According to r²SCAN+rVV10, Fm-3m Pt(111) on Fm-3m Na2S(111) has a minimum distance across the interface d_min of 2.52 Å and an interface dipole Δ of 3.80 eV.

According to r²SCAN+rVV10, Pm3̄m Sc₃InN(111) on a Pnma Zr₃N₄(100) substrate has a minimum distance across the interface d_min of 2.11 Å and an interface dipole Δ of 0.359 eV.

At the r²SCAN+rVV10 level, Fm3̄m Co(111) on a P6₃/mmc MoTe₂(0001) substrate, lattice match 2 shows a minimum distance across the interface d_min of 2.51 Å and an interface dipole Δ of 0.983 eV.

According to r²SCAN+rVV10, Pm3̄m MgPd(100) on a P4/nmm BiOBr(001) substrate has a minimum distance across the interface d_min of 2.55 Å and an interface dipole Δ of 0.0396 eV.

According to r²SCAN+rVV10, P6₃/mmc Re(101̄0) on a Fm3̄m PbSe(100) substrate has a minimum distance across the interface d_min of 2.47 Å and an interface dipole Δ of 0.642 eV.

At the r²SCAN+rVV10 level, Cmc2₁ Ag₅SbS₄(110) on a Fd3̄m C(111) substrate, lattice match 2 shows a minimum distance across the interface d_min of 1.83 Å.

At the r²SCAN+rVV10 level, Fm-3m Ca(110) on Imma Ca3GeO(121) shows a minimum distance across the interface d_min of 2.61 Å and an interface dipole Δ of 1.31 eV.

According to r²SCAN+rVV10, Pbcn W₂C(111) on an I4̄2d SiO₂(001) substrate has a minimum distance across the interface d_min of 1.86 Å and an interface dipole Δ of -4.52 eV.

According to r²SCAN+rVV10, Fm3̄m Pb(100) on a Pmc2₁ AlInN₂(100) [wurtzite (11-20)] substrate has a minimum distance across the interface d_min of 2.33 Å and an interface dipole Δ of -0.133 eV.

At the r²SCAN+rVV10 level, Fm3̄m ScSe(100) on a P4/nmm WO₃(001) substrate shows a minimum distance across the interface d_min of 2.00 Å and an interface dipole Δ of -2.70 eV.

At the r²SCAN+rVV10 level, I4/m Ti₅Te₄(110) on a Fm3̄m RbI(100) substrate shows a minimum distance across the interface d_min of 3.13 Å and an interface dipole Δ of 0.804 eV.

At the r²SCAN+rVV10 level, Pnma Cr₃C(001) on an Ibam Ba₂ZnAs₂(110) substrate shows a minimum distance across the interface d_min of 2.37 Å and an interface dipole Δ of 2.59 eV.

According to r²SCAN+rVV10, P6₃/mmc Hf(0001) on a Fm3̄m Be₂C(111) substrate has a minimum distance across the interface d_min of 2.49 Å and an interface dipole Δ of 1.38 eV.

At the r²SCAN+rVV10 level, I4/mcm Fe₂B(001) on an I4/mmm Sr₄As₂O(001) substrate shows a minimum distance across the interface d_min of 2.29 Å and an interface dipole Δ of 3.16 eV.

At the r²SCAN+rVV10 level, Pm3̄m ScAl₃(111) on a P6₃/mmc LiNbO₂(0001) substrate shows a minimum distance across the interface d_min of 2.92 Å and an interface dipole Δ of 2.71 eV.

At the r²SCAN+rVV10 level, Pmmn Cu₃Al(001) on a R3̄m NaYS₂(0001) substrate shows a minimum distance across the interface d_min of 2.77 Å and an interface dipole Δ of 1.56 eV.

At the r²SCAN+rVV10 level, Im3̄m Ta(110) on a R3̄c Al₂O₃(011̄2) substrate, lattice match 2 shows a minimum distance across the interface d_min of 2.09 Å and an interface dipole Δ of 1.38 eV.

At the r²SCAN+rVV10 level, R32 Ni₃S₂(011̄2) on a Pnma ThS₂(011) substrate, lattice match 2 shows a minimum distance across the interface d_min of 2.15 Å.

At the r²SCAN+rVV10 level, Fm3̄m Ir(100) on a F4̄3m GaAs(100) substrate, lattice match 4 shows a minimum distance across the interface d_min of 2.47 Å and an interface dipole Δ of 0.0553 eV.

At the r²SCAN+rVV10 level, Fm3̄m Al(111) on an I4/mmm Li₂CN₂(101) substrate shows a minimum distance across the interface d_min of 2.15 Å and an interface dipole Δ of 2.13 eV.

At the r²SCAN+rVV10 level, P6/mmm CoSn(101̄0) on a Fm3̄m CaO(100) substrate shows a minimum distance across the interface d_min of 1.88 Å and an interface dipole Δ of 2.20 eV.

At the r²SCAN+rVV10 level, Pnma NiSi(011) on I-42d AgGaS2(101) shows a minimum distance across the interface d_min of 2.17 Å and an interface dipole Δ of -0.0119 eV.

At the r²SCAN+rVV10 level, Pm-3m NiAl(110) on P63/m Ti3Se4(10-10) shows a minimum distance across the interface d_min of 2.37 Å and a Φ(NiAl) − Φ(Ti₃Se₄) of 1.29 eV.

According to r²SCAN+rVV10, P6₃/mmc Zr(0001) on an I4/mcm KN₃(101) substrate, lattice match 2 has a minimum distance across the interface d_min of 2.01 Å and an interface dipole Δ of 2.42 eV.